DFT results

[LAK on r²SCAN geometries] amorphous InGaZnO4, Zn atom (bonded to 5 O; to 4 O without the defect; 3.93 Å from the defect) at interstitial H (charge -1; as a hydroxyl; nearest metals Ga at 2.2 Å, Zn at 2.3 Å, Ga at 2.7 Å, Ga at 2.7 Å and In at 3.0 Å) (remark: such values missed their lab check; a learned potential made the glass; metals trap two of the electrons, and in HSE06 such forms are almost never as stable as charge +1): ⁶⁷Zn NMR quadrupolar coupling parameter C_Q = 28.1 MHz